Simulation summary

compound & system & theory & remark & mean length of the S atom's bonds to the host (in the top atomic layer (a site that bears an adatom)) [Å] & mean S–host bond distance with S in the 2nd atomic layer [angstrom] \\
\hline
clean Ge(111)-2×2 adatom surface & neutral S atom on Ge's site, 1.66 nm² slab cell & r2SCAN+rVV10 & includes a rearrangement of the surface & 2.43 & 2.44 \\